compound  space group  case  method  remark  result
ordered MnAl₁.₅Ga₁.₅  #21  -  DFT-LDA  -  DOS within ~0.4 eV of E_F 0.507 states/eV per atom; spin polarization ratio near the Fermi energy 15.64 %; maximum spin magnetic moment on a single atom 2.005 μ_B
Co1 Fe1 In1 Zr1  #216  -  optB88-vdW  doubtful: the average over energy may be far from the value at the Fermi level itself, and can even change the other way  DOS within ~0.4 eV of E_F 0.635 states/eV per atom
Ca5 Sb1 Sn2  #140  -  DFT (PBEsol)  -  DOS within ~0.4 eV of E_F 0.343 states/eV per atom
Ge3 In1 Ir4 Sr2  #115  neutral Ir-site vacancy (site 2 of 3), 30-atom cell  optB88-vdW  -  DOS within ~0.4 eV of E_F 0.474 states/eV per atom